Calculated properties

Crystal; Case; Method; Remark; NQCC C_Q for ¹⁷O [MHz]; Quadrupolar asymmetry parameter ηQ
amorphous InGaZnO₄ quenched at 270 K/ps; "O atom (bonded to 1 In and 2 Ga; 3.05 Å from the defect) at an O vacancy holding one H (charge -1; as H on metal; the missing O was bonded to 1 In, 1 Ga and 2 Zn; nearest metals Zn at 1.8 Å, In at 2.0 Å, Ga at 2.2 Å, Zn at 2.3 Å and In at 3.4 Å)"; r²SCAN; "such values missed their lab check; a learned potential made the glass; it may ionize in a larger cell; metals trap two of the electrons, and in HSE06 such forms are almost never as stable as charge +1; includes a lasting rearrangement of the glass"; 4.80; 0.43